DFT results

Calculations on a P interstitial in zinc-blende aluminum arsenide with r2SCAN meta-GGA (remark: the guest may have taken a host atom's site) yield a nearest-neighbour P–As distance, charge state +1 of 2.31 Å.